DFT results

formula & symmetry & system & method & remark & result \\
\hline
quartz (SiO$_{2}$) & P3$_{2}$21, trigonal & Al$_\text{Si}$ defect, charge 0, spin 1/2, about C1 symmetry, nucleus: O with 1 Si at 1.59 Å and 1 Al at 1.69 Å, 2.76 Å from the atom with the most spin & r²SCAN on HSE06 geometries & HSE06, which gave the structure, may spread the hole too far; in a test radical the isotropic part was over 25% off the all-electron value & ¹⁷O isotropic hyperfine coupling constant -7.87 MHz; anisotropic ¹⁷O hyperfine coupling constant b (A∥ = a + 2b) -13.7 MHz \\
monoclinic HfO$_{2}$ & - & Co$_\text{Hf}$ defect, charge +1, spin 1, about C1 symmetry, nucleus: O with 1 Co at 1.86 Å and 2 Hf at 2.08 to 2.09 Å, 1.86 Å from the atom with the most spin & PBEsol on HSE06 geometries & a lower, rearranged state exists; the ground state is unsure; another electronic state than HSE06's & ¹⁷O isotropic hyperfine coupling constant -1.76 MHz; anisotropic ¹⁷O hyperfine coupling constant b (A∥ = a + 2b) 3.49 MHz; eQV_zz/h at the ¹⁷O nucleus -6.69 MHz; atomic spin population (Voronoi partitioning) 0.007 electrons \\